α-aluminum oxide, Er replacing Al (ErAl), neutral point defects, number density 1·10²⁰ cm⁻³ by r²SCAN + T-matrix and Boltzmann transport (remark: this method missed its lab check) → avg. phonon-defect relaxation rate 1/τ_def (f = 2 THz) 5.6 ns⁻¹, avg. phonon-defect relaxation rate 1/τ_def (f = 3 THz) 330 ns⁻¹, avg. phonon-defect relaxation rate 1/τ_def (f = 4 THz) 370 ns⁻¹, avg. phonon-defect relaxation rate 1/τ_def (f = 6 THz) 90 ns⁻¹, avg. phonon-defect relaxation rate 1/τ_def (f = 8 THz) 110 ns⁻¹, avg. phonon-defect relaxation rate 1/τ_def (f = 12 THz) 160 ns⁻¹
beta-silicon carbide, vanadium replacing C, defect charge +3, off-center V resembling an interstitial next to a vacancy, scattering by free carriers excluded, 1e20 defects per cm³ by HSE06 (partly with r²SCAN force constants) + T-matrix and Boltzmann transport (remark: the same calculation in r2SCAN missed its lab check on dopants that give free carriers; the defect's scattering is probably a little low) → avg. phonon-defect relaxation rate 1/τ_def (f = 2 THz) 0.84 ns⁻¹, avg. phonon-defect relaxation rate 1/τ_def (f = 3 THz) 7.5 ns⁻¹, avg. phonon-defect relaxation rate 1/τ_def (f = 4 THz) 140 ns⁻¹, avg. phonon-defect relaxation rate 1/τ_def (f = 6 THz) 140 ns⁻¹, avg. phonon-defect relaxation rate 1/τ_def (f = 8 THz) 250 ns⁻¹, avg. phonon-defect relaxation rate 1/τ_def (f = 12 THz) 220 ns⁻¹
B1 magnesium oxide, Li interstitial (Liᵢ), charge +1, defect conc. 1E20 cm-3, w/o free-carrier scattering by PBEsol (partly with r²SCAN force constants) + T-matrix and Boltzmann transport (remark: the same calculation in r2SCAN missed its lab check on dopants that give free carriers; the defect's scattering is probably a little low) → avg. phonon-defect relaxation rate 1/τ_def (f = 2 THz) 3.8 ns⁻¹, avg. phonon-defect relaxation rate 1/τ_def (f = 3 THz) 22 ns⁻¹, avg. phonon-defect relaxation rate 1/τ_def (f = 4 THz) 66 ns⁻¹, avg. phonon-defect relaxation rate 1/τ_def (f = 6 THz) 140 ns⁻¹, avg. phonon-defect relaxation rate 1/τ_def (f = 8 THz) 130 ns⁻¹, avg. phonon-defect relaxation rate 1/τ_def (f = 12 THz) 190 ns⁻¹
wurtzite zinc oxide, As replacing Zn (AsZn), charge +1, defect conc. 1E20 cm-3, w/o free-carrier scattering by r²SCAN + T-matrix and Boltzmann transport (remark: this method missed its lab check on dopants that give free carriers; the defect's scattering is probably a little low; the longest shear waves are probably too slow) → avg. phonon-defect relaxation rate 1/τ_def (f = 0.5 THz) 0.25 ns⁻¹, avg. phonon-defect relaxation rate 1/τ_def (f = 1 THz) 3.7 ns⁻¹
ZnInGaO₄ (indium gallium zinc oxide) (R3m), Ge replacing Ga (GeGa), ordered model, q = +1, n_def = 1×10²⁰ cm⁻³, without phonon-carrier scattering by HSE06 (partly with r²SCAN force constants) + T-matrix and Boltzmann transport (remark: the same calculation in r2SCAN missed its lab check on dopants that give free carriers; the defect's scattering is probably a little low; the real, disordered material conducts heat much less well) → avg. phonon-defect relaxation rate 1/τ_def (f = 0.5 THz) 0.0022 ns⁻¹, avg. phonon-defect relaxation rate 1/τ_def (f = 1 THz) 0.031 ns⁻¹, avg. phonon-defect relaxation rate 1/τ_def (f = 1.5 THz) 0.14 ns⁻¹, avg. phonon-defect relaxation rate 1/τ_def (f = 2 THz) 0.46 ns⁻¹, avg. phonon-defect relaxation rate 1/τ_def (f = 3 THz) 14 ns⁻¹, avg. phonon-defect relaxation rate 1/τ_def (f = 4 THz) 6.6 ns⁻¹
bixbyite In2O3 (Ia-3), N on O's site, charge +3, 2 unpaired electrons, N relaxed off the site, no free-carrier scattering, 1e20 defects/cm³ by HSE06 (partly with r²SCAN force constants) + T-matrix and Boltzmann transport (remark: the same calculation in r2SCAN missed its lab check on dopants that give free carriers; the defect's scattering is probably a little low; leaves out scattering by the defect's spin or reorientation; rough, as an atom is too loosely held to be harmonic) → avg. phonon-defect relaxation rate 1/τ_def (f = 0.5 THz) 0.55 ns⁻¹, avg. phonon-defect relaxation rate 1/τ_def (f = 1 THz) 16 ns⁻¹, avg. phonon-defect relaxation rate 1/τ_def (f = 1.5 THz) 140 ns⁻¹, avg. phonon-defect relaxation rate 1/τ_def (f = 2 THz) 79 ns⁻¹, avg. phonon-defect relaxation rate 1/τ_def (f = 3 THz) 110 ns⁻¹, avg. phonon-defect relaxation rate 1/τ_def (f = 4 THz) 110 ns⁻¹
wurtzite gallium nitride (P6₃mc), Cl replacing N (ClN), charge +2, defect conc. 1E20 cm-3, w/o free-carrier scattering by PBEsol (partly with r²SCAN force constants) + T-matrix and Boltzmann transport (remark: the same calculation in r2SCAN missed its lab check on dopants that give free carriers; the defect's scattering is probably a little low) → avg. phonon-defect relaxation rate 1/τ_def (f = 1 THz) 0.069 ns⁻¹, avg. phonon-defect relaxation rate 1/τ_def (f = 1.5 THz) 0.41 ns⁻¹, avg. phonon-defect relaxation rate 1/τ_def (f = 2 THz) 1.8 ns⁻¹, avg. phonon-defect relaxation rate 1/τ_def (f = 3 THz) 64 ns⁻¹, avg. phonon-defect relaxation rate 1/τ_def (f = 4 THz) 85 ns⁻¹, avg. phonon-defect relaxation rate 1/τ_def (f = 6 THz) 67 ns⁻¹
C (carbon) (Fd3̄m), Cl interstitial (Clᵢ), charge -1, defect conc. 1E20 cm-3, w/o free-carrier scattering by HSE06 (partly with r²SCAN force constants) + T-matrix and Boltzmann transport (remark: the same calculation in r2SCAN missed its lab check on dopants that give free carriers; from a small supercell, whose images affect the defect strongly) → avg. phonon-defect relaxation rate 1/τ_def (f = 4 THz) 0.62 ns⁻¹, avg. phonon-defect relaxation rate 1/τ_def (f = 6 THz) 6.2 ns⁻¹, avg. phonon-defect relaxation rate 1/τ_def (f = 8 THz) 200 ns⁻¹, avg. phonon-defect relaxation rate 1/τ_def (f = 12 THz) 130 ns⁻¹, avg. phonon-defect relaxation rate 1/τ_def (f = 16 THz) 160 ns⁻¹, avg. phonon-defect relaxation rate 1/τ_def (f = 24 THz) 130 ns⁻¹